According to r²SCAN, MgLaYO4 (I4mm) (under 6 GPa) has a cell parameter a of 3.778 Å, a c-axis lattice parameter of 12.06 Å, a D_calc of 6.100 g/cm³, a mean nearest-neighbor separation of 2.055 Å, a shortest Mg nearest-neighbour distance of 1.889 Å and a distance from Mg to its farthest first-shell neighbor of 2.261 Å. According to r²SCAN, WMo2N3 (P-3m1) ((0001) plane strained biaxially by +3%) has an average DOS within approximately ±0.4 eV of the Fermi level of 0.448 states/eV per atom. According to r²SCAN, W3MoO12 (Cm) (+2.4% uniaxial strain parallel to [100]) has a distance from Mo to its farthest first-shell neighbor of 1.763 Å and an avg. transverse strain εT of -0.922 %. At the PBEsol level, cubic CoSe2 (Pa-3) (+2% uniaxial strain along [111]) shows a cell parameter a of 5.754 Å, a D_calc of 7.564 g/cm³, a mean nearest-neighbor separation of 2.370 Å, a shortest Se nearest-neighbour distance of 2.361 Å, a distance from Se to its farthest first-shell neighbor of 2.601 Å and an avg. transverse strain εT of -0.524 %. Experimentally, unstrained CoSe2 (Pa-3) has a = 5.859 Å. Experimentally, unstrained CoSe2 (trogtalite, Pa-3) has a density of 7.12 g/cm³ (calculated from X-ray cell).